At the r2SCAN linear response, Monte Carlo level, F6MnPdRb2 in No. 225 (transition: Curie) shows a linear-response Curie temperature T_C of 498 K.
According to r2SCAN, ThRh2P2 in P4/nmm has an atomic volume of 16.7 Å³/atom.